Simulation summary

LaLi₃Al₂ (space group P6/mmm) was studied in PET-MAD-S 1.6 (machine-learned potential), where its lowest optical phonon at the zone centre (negative if imaginary) equals 62.63 cm⁻¹. Within WC, NaSrHfBiO6 (space group F-43m) is found to have a volume of 14 Å³ per atom.